## BaPdAl (P213)
DFT-r2SCAN results
bulk modulus B: 48 GPa

## MgP2 (Cmce)
DFT-r2SCAN results
bulk modulus B: 68 GPa

## Zr₂FeRu₅B₂ (P4/mbm)
DFT-r2SCAN results
bulk modulus B: 247 GPa

## Hf₂MnPd₉ (P4/mmm)
DFT-r2SCAN results
bulk modulus B: 179 GPa

## ordered NiGe₀.₅Si₀.₅ (Pmc2₁)
DFT-r2SCAN results
bulk modulus B: 164 GPa

## P₃TeO₉ (Cc)
DFT-r2SCAN results
bulk modulus B: 29 GPa

## CaAu₂P₄ (Fddd)
DFT-r2SCAN results
bulk modulus B: 54 GPa

## FeGa₄ (Im3̄m)
DFT-r2SCAN results
bulk modulus B: 89 GPa

## TiGeSb (P4/nmm)
DFT-r2SCAN results
bulk modulus B: 107 GPa

## Sr₂Pt₃AgGe₄ (P4̄m2)
DFT-r2SCAN results
bulk modulus B: 102 GPa

## C₁₂H₁₁N₃OS (P1̄)
r2SCAN+rVV10 results
bulk modulus B: 14 GPa

## Bi₃TiTaO₉ (P2₁)
DFT-r2SCAN results
bulk modulus B: 78 GPa

## RbNaSe (P4/nmm)
r2SCAN+rVV10 results
bulk modulus B: 23 GPa

## CoSe₅ (P2/m)
DFT-r2SCAN results
bulk modulus B: 48 GPa

## Ag₂MnGeS₄ (I4̄)
DFT-r2SCAN results
bulk modulus B: 61 GPa

## Ca₅Ag₂Sb (I4/mcm)
DFT-r2SCAN results
bulk modulus B: 34 GPa

## RhIr₂Pd (R3̄m)
DFT-r2SCAN results
bulk modulus B: 301 GPa

## TiTaVO₆ (P4₂nm)
r2SCAN+U results
bulk modulus B: 233 GPa

## ZrRuIrGa (F-43m)
DFT-r2SCAN results
bulk modulus B: 222 GPa

## Nb₆RuAl (Pm3̄)
DFT-r2SCAN results
bulk modulus B: 194 GPa

## monoclinic lithium metatitanate
DFT-r2SCAN results
bulk modulus B: 119 GPa

## K₂CuVS₄ (Fddd)
r2SCAN+rVV10 results
bulk modulus B: 27 GPa

## ScHfC (Pmmn)
DFT-r2SCAN results
bulk modulus B: 117 GPa

## MgPdAs (P4/nmm)
DFT-r2SCAN results
bulk modulus B: 90 GPa

## Hf₂FeP (P2₁/m)
DFT-r2SCAN results
bulk modulus B: 155 GPa

## Y₆SbS₅ (C2/m)
DFT-r2SCAN results
bulk modulus B: 90 GPa

## Co₂PdPt₉ (P4/mmm)
DFT-r2SCAN results
bulk modulus B: 245 GPa

## C₃H₄CuN₃S (P2₁/c)
r2SCAN+rVV10 results
bulk modulus B: 26 GPa

## K₆Na₃AlSb₄ (P6₃/mmc)
r2SCAN+rVV10 results
bulk modulus B: 20 GPa

## ordered RuGa₀.₇₅Al₀.₂₅ (Pmmm)
DFT-r2SCAN results
bulk modulus B: 226 GPa

## HfVO4F (C2/m)
DFT-r2SCAN results
bulk modulus B: 136 GPa

## sillenite-type Bi₁₂VO₂₀
r2SCAN+U results
bulk modulus B: 52 GPa